1. hafnium diffusing through bulk ruthenium: RPBE (remark: the same calculation in r2SCAN missed its lab check) migration barrier of the pair of substitutional Hf and a vacancy on Ru sites 2.16 eV